We ran r2SCAN on an H atom (neighbours In at 1.69 Å (which has 4 O); nearest O at 2.42 and 2.87 Å) at an O vacancy holding two H (charge 0; as two H on metals; the missing O was bonded to 1 In, 1 Ga and 1 Zn; nearest metals Zn at 2.6 Å, In at 2.6 Å, Ga at 2.7 Å, Zn at 2.9 Å and Zn at 3.2 Å) in low-density amorphous InGaZnO4 (5.53 g/cm³) (remark: such values missed their lab check, which had only other elements; a learned potential made the glass) and found that its quadrupole coupling C_Q of ²H is 0.069 MHz and its field-gradient asymmetry η is 0.07.